First-principles data

compound, space group, case, functional, remark, result
zinc telluride, -, Te-site B, r²SCAN+rVV10 with HSE06 band edges, such peaks were too low in GaN, emission peak energy for radiative electron capture in charge state -1 1.17 eV
rhombohedral IGZO, No. 160, Ga-site vanadium, r²SCAN with HSE06 band edges, such peaks were too low in GaN; this method missed its lab check on levels, "E_em (radiative h⁺ capture, initial charge +1) 0.92 eV"
rutile MgF2, P42/mnm, B on Mg's site, r²SCAN with HSE06 band edges, such peaks were too low in GaN; this method missed its lab check on levels, "E_em (radiative h⁺ capture, initial charge 0) 3.92 eV"
tetragonal barium metatitanate, No. 99, Ba-site Ni, r²SCAN with HSE06 band edges, the perfect host is probably unstable at 0 K; such peaks were too low in GaN; this method missed its lab check on levels, emission peak energy for radiative electron capture in charge state +1 0.89 eV
monoclinic ZrO2, P21/c, interstitial Pt, r²SCAN with HSE06 band edges, a lower state may be missing; an unsure finite-size correction; such peaks were too low in GaN, emission peak energy for radiative electron capture in charge state +3 3.70 eV
2H-molybdenum(IV) selenide, -, Mo-site Ge, r²SCAN+rVV10 with HSE06 band edges, such peaks were too low in GaN, emission peak energy for radiative electron capture in charge state 0 0.86 eV
zinc monoxide, -, interstitial Ru, r²SCAN with HSE06 band edges, a lower state may be missing; an unsure finite-size correction; such peaks were too low in GaN, emission peak energy for radiative electron capture in charge state +3 0.80 eV
cubic carbon, No. 227, substitutional Pt, r²SCAN with HSE06 band edges, such peaks were too low in GaN, emission peak energy for radiative electron capture in charge state +1 2.36 eV
tetragonal hafnium(IV) silicate, No. 141, interstitial Cl, r²SCAN with HSE06 band edges, a lower state may be missing; a charge may not be stable; such peaks were too low in GaN, emission peak energy for radiative electron capture in charge state 0 2.75 eV
B-ditantalum pentoxide, -, interstitial Ag, r²SCAN with HSE06 band edges, a lower state may be missing; such peaks were too low in GaN, emission peak energy for radiative electron capture in charge state +2 2.11 eV
CaF2, Fm-3m, Ti on Ca's site, r²SCAN with HSE06 band edges, such peaks were too low in GaN; this method missed its lab check on levels, emission peak energy for radiative electron capture in charge state +2 3.74 eV
cuprite (red copper oxide), -, Cu-site Fe, r²SCAN with HSE06 band edges, such peaks were too low in GaN; this method missed its lab check on levels, "E_em (radiative h⁺ capture, initial charge 0) 1.00 eV"
rutile tin(IV) oxide, No. 136, Sn-site Mg, r²SCAN with HSE06 band edges, such peaks were too low in GaN, "E_em (radiative h⁺ capture, initial charge -2) 1.26 eV"
gallium mononitride, -, interstitial Fe, r²SCAN with HSE06 band edges, a lower state may be missing; such peaks were too low in GaN, "E_em (radiative h⁺ capture, initial charge +1) 1.09 eV"
triclinic ordered Hf0.5Zr0.5O2, No. 2, "interstitial Mg, alloy with an ordered atomic arrangement", r²SCAN with HSE06 band edges, the carriers may be the host's own; a lower state may be missing; such peaks were too low in GaN, "E_em (radiative h⁺ capture, initial charge +1) 3.64 eV"
ceria (ceric oxide), No. 225, O-site F, r²SCAN with HSE06 band edges + a polaron self-interaction correction, such peaks were too low in GaN; this method missed its lab check on levels, "E_em (radiative h⁺ capture, initial charge 0) 2.67 eV"
orthorhombic GeAsSe, No. 52, Se-site Si, r²SCAN+rVV10 with HSE06 band edges, such peaks were too low in GaN, emission peak energy for radiative electron capture in charge state +2 0.93 eV
Ge4Se3S, P-1, "Zr on Ge's site, an ordered alloy, on the 2i site with 1 S + 2 Se neighbours at a mean 2.53 Å", r²SCAN+rVV10 with HSE06 band edges, a lower state may be missing; such peaks were too low in GaN, emission peak energy for radiative electron capture in charge state +2 0.72 eV
alpha-trisilicon tetranitride, No. 159, interstitial Cr, r²SCAN with HSE06 band edges, a lower state may be missing; such peaks were too low in GaN, emission peak energy for radiative electron capture in charge state +2 3.03 eV
CuAu-I Ga0.5Al0.5As, -, "Ga-site W, alloy with an ordered atomic arrangement", r²SCAN with HSE06 band edges, such peaks were too low in GaN, "E_em (radiative h⁺ capture, initial charge 0) 1.06 eV"
LiNbO3-type lithium metatantalate, -, Ta-site Sb, r²SCAN with HSE06 band edges, such peaks were too low in GaN, "E_em (radiative h⁺ capture, initial charge -2) 2.96 eV"
gallium monoarsenide, -, interstitial W, r²SCAN with HSE06 band edges, a lower state may be missing; such peaks were too low in GaN, "E_em (radiative h⁺ capture, initial charge 0) 0.64 eV"
alpha-Al2O3, R-3c, B on O's site, r²SCAN with HSE06 band edges, a charge may not be stable; such peaks were too low in GaN, "E_em (radiative h⁺ capture, initial charge +1) 2.97 eV"
cubic Y2O3, Ia-3, "As on Y's site, on the 8a site with 6 O neighbours at a mean 2.28 Å", r²SCAN with HSE06 band edges, such peaks were too low in GaN, "E_em (radiative h⁺ capture, initial charge -2) 2.84 eV"
magnesium monoxide, -, Mg-site Sr, r²SCAN with HSE06 band edges + a polaron self-interaction correction, such peaks were too low in GaN, emission peak energy for radiative electron capture in charge state +1 5.13 eV
InAl7N8, Cm, "Ag on Al's site, an ordered alloy, on the 2a site with 4 N neighbours at a mean 1.91 Å", r²SCAN with HSE06 band edges + a polaron self-interaction correction, such peaks were too low in GaN, emission peak energy for radiative electron capture in charge state -1 1.29 eV
C40 moly disilicide, -, interstitial Ti, r²SCAN with HSE06 band edges, an unsure finite-size correction; a lower state may be missing; such peaks were too low in GaN; this method missed its lab check on levels, "E_em (radiative h⁺ capture, initial charge +1) 0.19 eV"
YAG (Y3Al5O12), Ia-3d, interstitial Ti, r²SCAN with HSE06 band edges, a lower state may be missing; an unsure finite-size correction; such peaks were too low in GaN, emission peak energy for radiative electron capture in charge state +4 1.89 eV
orthorhombic disilicon dinitride oxide, No. 36, N-site Cl, r²SCAN with HSE06 band edges, such peaks were too low in GaN, emission peak energy for radiative electron capture in charge state +2 1.11 eV
wurtzite beryllium monoxide, No. 186, Be-site Ga, r²SCAN with HSE06 band edges, such peaks were too low in GaN; this method missed its lab check on levels, "E_em (radiative h⁺ capture, initial charge -1) 5.13 eV"
monoclinic Al7BN8, No. 8, "Al-site Ga, ordered-alloy cell, site 4b, N coordination number 4, mean interatomic distance to these N atoms 1.90 Å", r²SCAN with HSE06 band edges, a charge may not be stable; such peaks were too low in GaN, emission peak energy for radiative electron capture in charge state +1 3.30 eV
zinc-blende Ge0.5Si0.5, -, Ge-site S, r²SCAN with HSE06 band edges, such peaks were too low in GaN, "E_em (radiative h⁺ capture, initial charge 0) 0.66 eV"